Relaxed structures from a DFT study of one Ca atom on free-standing monolayer 1H-WSe2 with two neighbouring Se vacancies in the upper face

They can include metastable forms and reference structures, such as a clean host or a free molecule. Learned potentials proposed many of the starting structures, and made any amorphous part.

A slab (CaSe52W27), relaxed in r2SCAN+rVV10:
80
Lattice="14.8463 8.5715 0 -14.8463 8.5715 0 0 0 17" pbc="T T F"
Se -0.829 1.435 6.364
Se 0.807 15.703 6.421
Se -2.484 15.706 6.54
Se 2.467 1.478 6.559
Se -2.491 4.265 6.626
Se 0.835 4.283 6.615
Se -10.709 7.148 6.601
Se 10.738 10.013 6.638
Se -0.856 12.833 6.6
Se 2.492 12.829 6.591
Se -5.776 4.285 6.688
Se 4.132 4.273 6.718
Se 7.419 4.286 6.738
Se -4.136 7.148 6.705
Se 2.482 7.135 6.7
Se 5.782 7.132 6.735
Se 9.082 7.146 6.709
Se -7.43 7.158 6.707
Se -0.834 7.156 6.671
Se -9.089 10.018 6.718
Se -5.787 10.01 6.736
Se -2.488 10.005 6.706
Se 0.818 9.993 6.684
Se 4.13 9.984 6.702
Se 7.435 9.989 6.706
Se 5.79 12.846 6.675
Se -4.129 12.863 6.71
W -12.49 8.113 8.126
W 14.051 8.163 8.052
W -2.334 2.294 8.204
W 0.71 2.281 8.156
W 0.804 13.862 8.16
W -4.116 5.215 8.34
W -0.83 5.205 8.285
W 2.457 5.21 8.344
W -9.117 8.1 8.346
W 10.81 8.111 8.306
W -0.818 10.978 8.34
W 2.462 10.969 8.331
W 9.105 10.953 8.348
W 4.095 13.823 8.278
W -2.423 13.874 8.299
W 4.052 2.349 8.355
W -7.428 5.24 8.355
W 5.766 5.227 8.401
W 9.087 5.252 8.385
W -5.782 8.092 8.386
W -2.473 8.091 8.363
W 0.819 8.085 8.351
W 4.117 8.089 8.382
W 7.445 8.099 8.386
W -7.442 10.955 8.402
W -4.117 10.966 8.384
W 5.779 10.954 8.361
Se 2.199 1.302 9.938
Se 0.754 4.137 9.913
Se -2.41 4.166 9.932
Se -10.899 7.165 9.914
Se 12.614 7.288 9.932
Se 10.877 10.005 9.947
Se 2.412 12.954 9.933
Se 4.072 4.247 10.034
Se -5.76 4.279 10.016
Se -7.467 7.142 10.026
Se -4.111 7.113 10.027
Se -0.824 7.09 9.996
Se 2.449 7.111 10.025
Se 9.159 7.181 10.017
Se -9.141 9.983 10.034
Se -2.45 10.013 10.026
Se 0.823 10.01 10.004
Se 4.107 10.024 10.02
Se 7.454 10.016 10.031
Se -4.056 12.914 10.013
Se 5.732 12.885 9.99
Se -0.766 12.973 9.956
Se 7.432 4.294 10.062
Se 5.778 7.149 10.051
Se -5.772 10.002 10.053
Ca 0.853 15.739 10.636

A slab (CaSe52W27), relaxed in r2SCAN+rVV10:
80
Lattice="14.8463 8.5715 0 -14.8463 8.5715 0 0 0 17" pbc="T T F"
Se -0.823 1.413 6.412
Se 0.842 15.703 6.366
Se -12.308 9.958 6.549
Se -2.468 15.703 6.534
Se -2.471 4.301 6.588
Se 0.855 4.285 6.595
Se -10.702 7.142 6.611
Se 10.702 9.975 6.593
Se 2.464 12.846 6.624
Se -0.787 12.856 6.634
Se -5.765 4.274 6.679
Se 4.151 4.253 6.711
Se -7.407 7.143 6.695
Se -4.115 7.145 6.698
Se 2.502 7.12 6.7
Se 5.793 7.117 6.729
Se 9.093 7.124 6.703
Se -0.808 7.151 6.67
Se -9.059 10.002 6.712
Se -5.759 10.001 6.73
Se -2.459 10.006 6.702
Se 0.84 9.989 6.684
Se 4.14 9.978 6.7
Se 7.437 9.977 6.7
Se -7.405 12.843 6.732
Se 5.798 12.833 6.667
Se -4.097 12.854 6.704
W -0.744 16.659 8.049
W 0.81 2.255 8.115
W -2.424 2.317 8.155
W -12.496 8.041 8.151
W 0.837 13.966 8.202
W -7.417 5.227 8.346
W -4.098 5.207 8.326
W -0.81 5.194 8.273
W 2.477 5.188 8.339
W -9.087 8.084 8.339
W 0.842 8.08 8.35
W 10.821 8.098 8.292
W -10.766 10.897 8.349
W 9.115 10.935 8.335
W -0.79 10.971 8.344
W 2.477 10.962 8.336
W 4.111 13.812 8.282
W -2.398 13.87 8.301
W 5.785 5.21 8.395
W -5.763 8.082 8.377
W -2.451 8.089 8.356
W 4.135 8.08 8.379
W 7.457 8.084 8.378
W -7.417 10.941 8.395
W 5.788 10.946 8.357
W -4.09 10.959 8.381
W -5.736 13.805 8.378
Se 0.777 4.109 9.905
Se -2.404 4.168 9.927
Se -10.867 7.147 9.908
Se -12.596 9.817 9.935
Se -0.726 12.98 9.944
Se 2.421 12.963 9.929
Se -2.212 15.845 9.928
Se 4.095 4.225 10.027
Se -5.748 4.269 9.999
Se -7.445 7.126 10.02
Se -4.093 7.105 10.015
Se -0.803 7.081 9.985
Se 2.47 7.095 10.02
Se 5.795 7.133 10.047
Se 9.173 7.162 10.006
Se -9.113 9.965 10.027
Se -5.747 9.991 10.046
Se -2.426 10.009 10.026
Se 0.844 10.005 10.011
Se 4.122 10.016 10.021
Se 7.464 10.004 10.02
Se 10.868 9.98 9.951
Se -4.03 12.904 10.011
Se 5.746 12.874 9.991
Se -7.393 12.851 10.056
Ca -0.75 1.451 10.634

A slab (CaSe52W27), relaxed in r2SCAN+rVV10:
80
Lattice="14.8463 8.5715 0 -14.8463 8.5715 0 0 0 17" pbc="T T F"
Ca -12.248 8.2 5.804
Se -0.935 1.488 7.427
Se 0.733 15.58 7.416
Se 2.38 1.469 7.75
Se 0.811 4.333 7.7
Se -2.529 4.351 7.717
Se -10.633 7.092 7.697
Se 12.44 7.207 7.73
Se 10.698 10.03 7.748
Se -0.819 12.811 7.744
Se 2.502 12.76 7.687
Se -5.782 4.292 7.808
Se 2.487 7.119 7.841
Se 9.108 7.148 7.844
Se -7.403 7.162 7.828
Se -4.141 7.183 7.83
Se -0.841 7.195 7.793
Se 4.149 9.943 7.825
Se -9.103 10.024 7.845
Se -2.493 10.023 7.834
Se 0.823 9.972 7.805
Se 7.439 9.962 7.835
Se 5.825 12.797 7.78
Se -4.099 12.893 7.841
Se 4.12 4.256 7.863
Se 7.431 4.294 7.892
Se 5.792 7.108 7.879
Se -5.782 10.036 7.873
W 14.311 8.298 9.121
W -12.541 7.838 9.215
W -2.373 2.412 9.282
W 0.486 2.402 9.271
W 0.919 13.872 9.26
W -0.842 5.246 9.394
W 10.819 8.162 9.426
W 2.482 10.936 9.446
W 4.118 13.767 9.368
W -2.363 13.876 9.418
W -7.432 5.238 9.471
W 2.428 5.184 9.475
W 5.756 5.21 9.546
W -4.132 5.252 9.46
W 9.118 5.264 9.528
W -9.108 8.095 9.457
W -5.779 8.112 9.515
W -2.48 8.117 9.492
W 0.821 8.085 9.481
W 4.129 8.069 9.519
W 7.461 8.083 9.524
W -10.819 10.889 9.475
W -7.453 10.95 9.536
W 5.788 10.927 9.485
W -4.107 10.995 9.518
W -0.802 10.96 9.465
W 9.089 10.963 9.469
Se 12.775 7.387 10.922
Se -12.859 9.713 10.904
Se -10.901 7.112 11.006
Se 2.444 12.936 11.041
Se -0.685 12.988 11.042
Se -2.424 4.218 11.058
Se 0.702 4.158 11.072
Se -5.769 4.291 11.137
Se -7.472 7.145 11.145
Se -0.832 7.11 11.123
Se 0.837 10.007 11.136
Se 10.89 10.053 11.057
Se -4.003 12.948 11.146
Se 5.734 12.866 11.107
Se 4.036 4.197 11.164
Se -4.116 7.136 11.159
Se 2.447 7.091 11.153
Se 5.787 7.13 11.195
Se 9.202 7.196 11.154
Se -9.181 9.96 11.159
Se -5.771 10.021 11.185
Se -2.445 10.035 11.162
Se 4.116 10.007 11.152
Se 7.461 10.005 11.164
Se -7.405 12.862 11.196

A slab (CaSe52W27), relaxed in r2SCAN+rVV10:
80
Lattice="14.8463 8.5715 0 -14.8463 8.5715 0 0 0 17" pbc="T T F"
Ca -1.094 14.606 5.835
Se -0.916 1.517 7.412
Se 0.887 15.667 7.362
Se 2.413 1.398 7.707
Se -2.528 4.343 7.688
Se 0.828 4.325 7.67
Se -10.66 7.131 7.657
Se 10.673 10.051 7.718
Se -0.786 12.74 7.73
Se 2.525 12.769 7.659
Se 4.109 4.236 7.836
Se -5.791 4.297 7.782
Se 2.488 7.115 7.811
Se 5.775 7.106 7.849
Se -7.42 7.162 7.803
Se -4.152 7.168 7.8
Se -0.839 7.172 7.766
Se 9.079 7.155 7.806
Se 12.434 7.3 7.763
Se 0.838 9.945 7.772
Se 4.143 9.95 7.8
Se -9.12 10.017 7.83
Se -5.8 10.025 7.84
Se -2.505 9.99 7.793
Se 7.42 9.974 7.808
Se 5.818 12.82 7.755
Se -4.117 12.89 7.786
Se 7.412 4.287 7.858
W 14.397 8.336 9.105
W -2.396 2.4 9.249
W 0.56 2.372 9.231
W -12.494 7.86 9.219
W 0.925 13.885 9.207
W 4.12 13.801 9.342
W -7.431 5.242 9.449
W -4.133 5.242 9.434
W -0.84 5.223 9.366
W 2.432 5.189 9.449
W -9.119 8.083 9.437
W 10.767 8.184 9.404
W -0.807 10.911 9.43
W 2.473 10.94 9.418
W 9.076 10.969 9.443
W -2.372 13.868 9.36
W 3.999 2.307 9.454
W 5.745 5.208 9.517
W 9.109 5.269 9.482
W -5.784 8.106 9.486
W -2.486 8.1 9.459
W 0.822 8.073 9.453
W 4.119 8.073 9.493
W 7.443 8.085 9.492
W -7.459 10.949 9.509
W 5.776 10.94 9.459
W -4.109 10.99 9.47
Se 12.777 7.394 10.86
Se -12.838 9.714 10.923
Se 0.718 4.145 11.031
Se -2.422 4.202 11.03
Se -10.882 7.116 11.014
Se 10.869 10.058 11.039
Se -0.689 12.974 10.973
Se 2.431 12.956 11.002
Se 4.033 4.197 11.141
Se -5.773 4.292 11.116
Se -7.471 7.145 11.123
Se -4.12 7.126 11.13
Se -0.835 7.092 11.091
Se 2.445 7.09 11.131
Se 9.177 7.192 11.127
Se -9.185 9.962 11.133
Se -5.768 10.022 11.149
Se -2.457 10.022 11.126
Se 0.834 9.996 11.109
Se 4.106 10.016 11.124
Se 7.445 10.008 11.135
Se 5.729 12.877 11.082
Se -4 12.952 11.09
Se 7.44 4.294 11.16
Se 5.775 7.13 11.165

A slab (CaSe52W27), relaxed in r2SCAN+rVV10:
80
Lattice="14.8463 8.5715 0 -14.8463 8.5715 0 0 0 17" pbc="T T F"
Ca 0.911 0.529 5.809
Se -1.009 1.514 7.406
Se 0.805 15.515 7.405
Se 2.467 1.426 7.745
Se 0.821 4.338 7.669
Se -2.552 4.374 7.694
Se -10.68 7.116 7.669
Se 12.451 7.191 7.704
Se 10.667 10.039 7.735
Se 2.51 12.749 7.694
Se -0.82 12.793 7.736
Se -5.802 4.3 7.799
Se 4.13 4.261 7.85
Se 2.488 7.127 7.828
Se 9.104 7.148 7.83
Se -7.432 7.166 7.828
Se -4.162 7.191 7.822
Se -0.847 7.198 7.777
Se 4.144 9.947 7.822
Se -9.093 10.021 7.85
Se -2.502 10.018 7.826
Se 0.821 9.972 7.8
Se 7.423 9.97 7.826
Se 5.808 12.813 7.777
Se -4.106 12.885 7.83
Se 7.429 4.291 7.887
Se 5.792 7.112 7.871
Se -5.793 10.035 7.871
W 14.341 8.282 9.079
W 0.51 2.391 9.22
W -12.522 7.82 9.22
W -2.401 2.437 9.26
W 0.909 13.85 9.261
W -0.85 5.239 9.366
W -4.145 5.256 9.449
W 10.825 8.165 9.401
W 2.478 10.929 9.449
W 4.111 13.791 9.366
W -2.365 13.867 9.401
W 4.041 2.335 9.475
W -7.441 5.241 9.469
W 2.431 5.187 9.455
W 5.755 5.216 9.539
W 9.117 5.266 9.517
W -9.141 8.086 9.455
W -5.795 8.114 9.512
W -2.489 8.112 9.481
W 0.817 8.081 9.469
W 4.128 8.071 9.512
W 7.46 8.089 9.513
W -0.811 10.949 9.46
W 5.779 10.934 9.481
W -7.454 10.951 9.539
W -4.113 10.991 9.513
W 9.075 10.969 9.459
Se 1.996 1.154 10.881
Se 12.797 7.391 10.883
Se 0.701 4.137 11.028
Se -2.43 4.222 11.04
Se -10.915 7.113 11.029
Se 10.885 10.054 11.037
Se 2.44 12.93 11.04
Se -0.698 12.975 11.037
Se -5.777 4.294 11.132
Se -7.489 7.146 11.14
Se -0.838 7.097 11.104
Se 2.442 7.087 11.14
Se 9.21 7.204 11.135
Se 0.829 9.996 11.132
Se -4.005 12.949 11.135
Se 5.725 12.873 11.104
Se 4.034 4.211 11.16
Se 7.442 4.299 11.191
Se -4.128 7.135 11.151
Se 5.789 7.135 11.186
Se -9.184 9.962 11.16
Se -5.774 10.02 11.186
Se -2.453 10.026 11.156
Se 4.114 10.004 11.151
Se 7.454 10.009 11.156

A slab (CaSe52W27), relaxed in r2SCAN+rVV10:
80
Lattice="14.8463 8.5715 0 -14.8463 8.5715 0 0 0 17" pbc="T T F"
Ca 13.986 8.075 5.756
Se -0.923 1.569 7.489
Se 0.898 15.56 7.489
Se 0.833 4.341 7.745
Se -10.67 7.124 7.745
Se 2.405 1.389 7.776
Se -2.542 4.369 7.757
Se -0.843 7.188 7.84
Se 12.452 7.19 7.822
Se 10.674 10.04 7.782
Se -0.815 12.796 7.782
Se 2.512 12.758 7.757
Se 5.803 12.82 7.84
Se 4.111 4.24 7.91
Se -5.8 4.301 7.856
Se 7.419 4.284 7.941
Se 2.487 7.128 7.886
Se 5.781 7.105 7.926
Se 9.092 7.144 7.885
Se -7.43 7.163 7.886
Se -4.159 7.185 7.88
Se 4.142 9.95 7.88
Se -9.119 10.013 7.91
Se -5.803 10.026 7.926
Se -2.504 10.011 7.881
Se 0.824 9.97 7.856
Se 7.417 9.971 7.881
Se -4.114 12.874 7.885
W 14.399 8.313 9.164
W -2.409 2.423 9.315
W 0.566 2.384 9.303
W -12.499 7.87 9.304
W 0.893 13.846 9.315
W -0.845 5.231 9.435
W 4.108 13.797 9.435
W 3.995 2.307 9.524
W -7.438 5.24 9.529
W 2.433 5.197 9.522
W -4.14 5.251 9.507
W -9.129 8.08 9.522
W -2.488 8.107 9.539
W 0.819 8.082 9.529
W 10.8 8.176 9.464
W 2.477 10.933 9.507
W 5.777 10.936 9.539
W -0.812 10.952 9.509
W 9.078 10.965 9.51
W -2.367 13.837 9.464
W 5.748 5.207 9.593
W 9.114 5.263 9.572
W -5.793 8.107 9.57
W 4.124 8.073 9.57
W 7.452 8.084 9.566
W -7.464 10.947 9.593
W -4.12 10.984 9.566
Se 12.795 7.387 10.931
Se 2.01 1.161 10.997
Se -2.429 4.211 11.099
Se 0.715 4.153 11.102
Se -10.892 7.115 11.102
Se 10.879 10.054 11.099
Se 2.431 12.935 11.099
Se -0.7 12.967 11.099
Se 4.031 4.198 11.212
Se -5.774 4.287 11.187
Se 7.435 4.294 11.244
Se -7.479 7.141 11.206
Se -4.124 7.13 11.209
Se -0.837 7.097 11.165
Se 2.444 7.096 11.206
Se 5.783 7.13 11.24
Se 9.197 7.2 11.194
Se -9.195 9.964 11.212
Se -5.781 10.016 11.24
Se -2.454 10.025 11.208
Se 0.825 10 11.187
Se 4.113 10.007 11.209
Se 7.454 10.007 11.208
Se -4.013 12.938 11.194
Se 5.727 12.871 11.165
